rock salt calcium oxide (space group Fm-3m), -2.4% [110] uniaxial strain
functional: HSE06
calculated band gap E<sub>g</sub>: 5.2 eV
experiment: unstrained CaO (Fm-3m): band gap 6.9 eV (direct, optical)

monoclinic C<sub>6</sub>H<sub>16</sub>I<sub>2</sub>N<sub>2</sub>Pd (space group C2/c), under 1 GPa pressure
functional: r2SCAN+rVV10
calculated band gap E<sub>g</sub>: 1.9 eV

tetragonal ordered FeS<sub>0.25</sub>Te<sub>0.75</sub> (space group P4mm), +3% (001) biaxial strain
functional: rev-vdW-DF2
calculated band gap E<sub>g</sub>: 0.0 eV

monoclinic ordered Sr<sub>0.5</sub>Ca<sub>0.5</sub>Se<sub>2</sub> (space group C2/m)
functional: TASK
calculated band gap E<sub>g</sub>: 0.0 eV

rhombohedral LaCdPS (space group R-3m), shear strain of +1.8% between the [0001] and [1-100] directions
functional: HSE06
calculated band gap E<sub>g</sub>: 1.2 eV

ZrPt2Se3Te3 (space group P31m), on the lattice of TiPt2Se3Te3
functional: HSE06+D3(BJ)
remark: doubtful
calculated band gap E<sub>g</sub>: 0.4 eV

CuF3 (space group C2/m)
functional: HSE06+D3(BJ)
calculated band gap E<sub>g</sub>: 3.2 eV

tetragonal MgSn<sub>2</sub>S<sub>2</sub>Se (space group I4mm), in the MgPb<sub>2</sub>S<sub>2</sub>Se lattice
functional: HSE06
calculated band gap E<sub>g</sub>: 0.9 eV

monoclinic Si<sub>2</sub>H<sub>6</sub>Zn (space group P2<sub>1</sub>/c)
functional: revM06
calculated band gap E<sub>g</sub>: 4.7 eV

orthorhombic In<sub>6</sub>PSb<sub>5</sub> (space group Pmmm)
functional: WC
calculated band gap E<sub>g</sub>: 0.0 eV

tetragonal ErZrBi (space group P4/nmm), under 3 GPa pressure
functional: r2SCAN
calculated band gap E<sub>g</sub>: 0.0 eV

MgHgPb2As4 (space group I-4), +0.5% biaxial strain in the (001) plane
functional: HSE06
calculated band gap E<sub>g</sub>: 0.0 eV

Na2ZnSiSe4 (space group I-4)
functional: CAM-B3LYP
calculated band gap E<sub>g</sub>: 5.9 eV

monoclinic BaCuBiS<sub>3</sub> (space group P2<sub>1</sub>/m)
functional: HSE06
calculated band gap E<sub>g</sub>: 1.9 eV

tetragonal V<sub>5</sub>Mn<sub>4</sub>Cu (space group P4/mmm), under 9 GPa pressure
functional: HSE06
calculated band gap E<sub>g</sub>: 0.0 eV

rhombohedral AgBC<sub>4</sub>PN<sub>3</sub> (space group R3m), +2.4% [11-20] uniaxial strain, lateral dimensions fixed
functional: HSE06
calculated band gap E<sub>g</sub>: 5.1 eV

rhombohedral Li<sub>5</sub>Ge (space group R32)
functional: optB88-vdW
calculated band gap E<sub>g</sub>: 0.0 eV

orthorhombic Mo<sub>2</sub>Co<sub>5</sub>Ru (space group Amm2)
functional: HSE03
calculated band gap E<sub>g</sub>: 0.0 eV

triclinic niobium pentaiodide (space group P-1), under 4 GPa pressure
functional: GLLB-SC
calculated band gap E<sub>g</sub>: 0.8 eV
experiment: NbI5 (phase not stated) at ambient pressure: band gap 1.0 eV

orthorhombic Al<sub>5</sub>Sb<sub>3</sub>Se<sub>3</sub> (space group Pmm2), +2.4% [010] uniaxial strain
functional: r2SCAN+D4
calculated band gap E<sub>g</sub>: 1.2 eV

alpha-lithium nitride
functional: HSE06
calculated band gap E<sub>g</sub>: 2.1 eV
experiment: band gap 2.2 eV (300 K)

rhombohedral Cd<sub>7</sub>Se<sub>3</sub>Te<sub>4</sub> (space group R3m), shear strain of +2.4% between the [1-100] and [0001] directions
functional: HSE06
calculated band gap E<sub>g</sub>: 1.0 eV

Cd3ZnSSe3 (space group P3m1), +1.5% uniaxial strain along [1-100]
functional: HSE06
calculated band gap E<sub>g</sub>: 1.5 eV

Au4Hf2Se5S (space group Pm)
functional: HSEsol
calculated band gap E<sub>g</sub>: 0.5 eV

monoclinic NiWSe<sub>4</sub> (space group P2/c), +1.5% [100] uniaxial strain
functional: r2SCAN
calculated band gap E<sub>g</sub>: 0.0 eV

NbSeSH (space group R3m)
functional: r2SCAN
calculated band gap E<sub>g</sub>: 1.7 eV

ScZrTaO6 (space group P42nm), at 15 GPa
functional: HSE06
calculated band gap E<sub>g</sub>: 4.8 eV

monoclinic HfV<sub>2</sub>SnS<sub>8</sub> (space group P2/m), in the TiV<sub>2</sub>SnS<sub>8</sub> lattice
functional: HISS
calculated band gap E<sub>g</sub>: 0.0 eV

trigonal Mg<sub>3</sub>Pb<sub>3</sub>Se<sub>2</sub>Te<sub>4</sub> (space group P3m1), in the Mg<sub>3</sub>Cd<sub>3</sub>Se<sub>2</sub>Te<sub>4</sub> lattice
functional: HSE12s
calculated band gap E<sub>g</sub>: 0.7 eV

rhombohedral Ta<sub>3</sub>Al<sub>2</sub>S<sub>6</sub> (space group R32)
functional: PBEsol
calculated band gap E<sub>g</sub>: 0.0 eV

rhombohedral Sc<sub>3</sub>Zr<sub>2</sub>N<sub>4</sub> (space group R-3m)
functional: r2SCAN+SOC
calculated band gap E<sub>g</sub>: 0.0 eV

orthorhombic Au<sub>3</sub>InSb<sub>2</sub> (space group Cmcm)
functional: BLYP
calculated band gap E<sub>g</sub>: 0.0 eV